1. BiPd$_2$Pa (space group Fm$\bar{3}$m, cubic): r²SCAN volume per atom 20.9 Å3/atom
2. BaGeSi<sub>3</sub>O<sub>9</sub> (space group P-6c2), ion: Cu, by: interstitial, directions: 1: r2SCAN (on a learned potential's structures, which DFT didn't relax again where its forces were small, with any size correction from that potential's own relaxations) E<sub>m</sub>(Cu_i) 1.43 eV
3. Th<sub>2</sub>InGe<sub>2</sub> (space group P4/mbm): r²SCAN volume per atom 24.9 Å3/atom
4. Pd6P (space group P4/mmm), (111) surface: r²SCAN work function Φ 5.00 eV
5. CaCuAl2 (space group R-3m): r²SCAN magnetic moment 0.00 Bohr magnetons per atom
6. TmRhS<sub>3</sub> (space group R-3): HSE06 (remark: 4f levels left out) calculated bandgap 1.73 eV
7. Sm<sub>2</sub>Hf<sub>2</sub>O<sub>7</sub> pyrochlore: r²SCAN volume per atom 13.5 Å3/atom
8. LaYSiI (space group P3m1): r²SCAN formation enthalpy -1.04 eV atom⁻¹
9. Ca<sub>5</sub>Pd<sub>2</sub>Si (space group I4/mcm): r²SCAN crystallographic density D<sub>x</sub> 3.48 g cm⁻³, atomization energy per atom 3.47 eV atom⁻¹, electronic DOS g(E<sub>F</sub>) 0.507 per eV per atom
10. IrPtSi<sub>3</sub>(010) surface (space group Pnma): r²SCAN work function Φ 4.83 eV
11. B2 YZn (space group Pm-3m), face: (1 0 0): r2SCAN, with faces that PET-OMat relaxed and DFT didn't formation energy of a 5 nm nanoparticle (slabs relaxed with an MLIP only) -0.219 eV atom⁻¹
12. S in Al42Ga6N48 at −1% strain: HSE (32% exact exchange) energy relative to the unstrained binaries 18 meV per cation